- Hf4AlP (P4/mcc), (101) surface, 6.1 Å film: r²SCAN surface energy 2.07 J/m2